Calculated properties

* bare MgO(100), ordered monolayer of the alcohol C4H10O (R-OH → RO* + H*, R = butyl, H* on a surface anion), 3.25 molecules per nm², 2 per cell: rev-vdW-DF2 (remark: this kind of calculation missed its lab check; such tilts were far too large; protons moved, so the layer isn't quite the equation's product) mean θ_tilt (tail axis to surface normal) 75 degrees
* Ru growth on Ru(10-15) by thermal ALD with sequential pulses of Ru(η6-ethylbenzene)(η4-1,3-cyclohexadiene) and NH3, doses: 10 Pa for 2 s then 100 Pa for 10 s, with 5 s purges, PhEt: ethylbenzene, chd: 1,3-cyclohexadiene: a mean-field microkinetic model on rev-vdW-DF2 (worse than guessing on published processes) (remark: this model missed its lab check; every site acts as a step edge in the model; the precursor already loosens a ligand as it lands; the model has no sink for the precursor's carbon, so any that stays limits growth; no growth of Ru, with solid C favoured; that may be false, as this functional puts deposition too far uphill; not yet steady) net Ru loading per cycle at T = 300 °C 0.075 atoms/nm²
* Si on Hf's site near the interface of Hf0.5Zr0.5O2/SiO2 on Si(001), 0.7 Å into the amorphous Hf0.5Zr0.5O2 from interface 2, the first interface of SiO2 with Hf0.5Zr0.5O2, at a site bonded to 6 O: HSE06 (remark: one site in one model; shallow levels aren't counted) single stable charge state over the full range of EF in the Si gap 0.00 e
* Ti at the [1-10]-tilt Σ11 (332) symmetric grain boundary in fcc Al, substituting for Al, 0.89 solute atoms per nm²: r2SCAN shortest titanium-aluminum distance 2.72 Å, additional expansion perpendicular to the boundary plane vs. the clean boundary -0.03 Å
* corundum (Al2O3), Ru-on-Al substitution, charge -2, spin 1/2, about C1 symmetry, nucleus: O with 4 Al at 1.84 to 2.02 Å, 4.77 Å from the atom with the most spin: PBEsol on HSE06 geometries (remark: this charge is never the stable one) ¹⁷O A_iso -14.0 MHz, ¹⁷O anisotropic HFCC A_aniso (A∥ = A_iso + 2A_aniso) -0.83 MHz, ¹⁷O nuclear quadrupole coupling e²Qq/h 3.25 MHz, net unpaired spin inside the atomic Voronoi polyhedron 0.007 electrons
* beta-Si3N4, pair made of an Al-on-Si substitution and a N vacancy, on the N site with 3 Si neighbours at a mean 1.74 Å, net spin 1 μB at charge -1 and 0 μB at charge -2: DD-r2SCAN (remark: the pair isn't bound at some charges; such values missed their lab check) free-to-bound emission linewidth at 0 K (electron capture in charge state -1) 0.60 eV, emission FWHM at 0 K for hole capture in charge state -2 0.60 eV
* surface reaction Al(CH3)2Cl2* → Al(CH3)2Cl* + Cl* over η2-CuAl(001) (Al/Cu termination, b < c < a setting): r2SCAN+rVV10//rev-vdW-DF2 (remark: the same calculation in rev-vdW-DF2 missed its lab check; no saddle, as the path falls straight to the products; the top lies below the separated reactants or products) energy barrier of the proposed pathway from the adsorbed reactant -0.10 eV
* the reaction Al(EtCp)(CH3)* → Al(CH3)* + (EtCp)* on Al/Ir-terminated IrAl(110): harmonic transition-state theory on optB88-vdW//rev-vdW-DF2 (remark: the same calculation in rev-vdW-DF2 missed its lab check on barriers; an adsorbate's ring lies on the surface, and has nearly left its metal) log10(k1/s⁻¹), forward step, T = 200 °C 10.5, log10(k1/s⁻¹), forward step, T = 300 °C 10.9, log10(k1/s⁻¹), forward step, T = 400 °C 11.2